Simulation summary

We ran HSEsol on SbBP2 (P3m1) and found that its volume per atom is 19 A^3/atom.
When V3Mo2 (R-3m) is calculated with HSE06 hybrid DFT, the volume per atom is 14 A^3/atom.